DFT results

PBEsol+D3 run on InZnRbCl6 (P312, trigonal) finished: formation energy per atom = -1.51 eV/atom